{"compound": "Ge4Pb2SiSn", "space_group": "Amm2", "system": "+1.5% equibiaxial strain in (010), other strain components zero", "method": "DFT (PBE)", "energy relative to the unstrained cell [meV/atom]": 4.249, "mean in-plane stress, positive in tension [GPa]": 1.478}